With DFT-PBEsol, we obtain for NpNa5O6 in C2/m ((100)-plane biaxial strain: +1.5%) a direction-averaged hole mass mh (harmonic mean) of 3.225 m₀, an energy difference ΔE with respect to the unstrained lattice of 2.104 meV atom⁻¹ and an average in-plane stress (σxx + σyy)/2 (tensile > 0) of 1.706 GPa.
Calculations on LaTiNbO6 in P-31c with DFT-r2SCAN (remark: doubtful) yield a direction-averaged hole mass mh (harmonic mean) of 0.939 m₀.
Calculations on keatite (SiO2) in P43212 with DFT-PBEsol (remark: doubtful) yield a direction-averaged hole mass mh (harmonic mean) of 3.190 m₀.
Calculations on SnZrLaKO6 in I-4 ((110)-plane biaxial strain: +2%) with DFT-PBEsol yield a direction-averaged hole mass mh (harmonic mean) of 1.639 m₀, an energy difference ΔE with respect to the unstrained lattice of 10.30 meV atom⁻¹ and an average in-plane stress (σxx + σyy)/2 (tensile > 0) of 6.143 GPa.
Calculations on As2S3 in P-1 (uniaxially strained by +1% along [010]) with rev-vdW-DF2 yield a direction-averaged hole mass mh (harmonic mean) of 1.308 m₀, an energy difference ΔE with respect to the unstrained lattice of 0.115 meV atom⁻¹ and a uniaxial normal stress (compression negative) of 0.111 GPa.
With rVV10, we obtain for C22H18O2 in P-1 (at 0.5 GPa) (remark: doubtful) a direction-averaged hole mass mh (harmonic mean) of 3.732 m₀.
With TASK, we obtain for PbMg2SrTe4 in P2/m a direction-averaged hole mass mh (harmonic mean) of 0.478 m₀.
With DFT-HSE06, we obtain for SnCl2F in I4/mmm (at 2 gigapascals) (remark: doubtful) a direction-averaged hole mass mh (harmonic mean) of 0.458 m₀.
Calculations on ReVMo2S8 in Imm2 ((010)-plane biaxial strain: +1.2%) with r²SCAN+D3(BJ) yield a direction-averaged hole mass mh (harmonic mean) of 0.774 m₀, an energy difference ΔE with respect to the unstrained lattice of 4.278 meV atom⁻¹ and an average in-plane stress (σxx + σyy)/2 (tensile > 0) of 3.315 GPa.
Calculations on AgLaO3 in Ama2 with optB88-vdW yield a direction-averaged hole mass mh (harmonic mean) of 2.579 m₀.
Calculations on 1T-Gd2CCl2 with TASK (remark: doubtful) yield a direction-averaged hole mass mh (harmonic mean) of 1.223 m₀.
With DFT-PBEsol, we obtain for CsK2AsO4 in I-42m (remark: doubtful) a direction-averaged hole mass mh (harmonic mean) of 3.348 m₀.